{"compound": "VRbO3", "space_group": "Pbcm", "method": "r²SCAN", "shear modulus μ [GPa]": 14, "tensile modulus [GPa]": 35}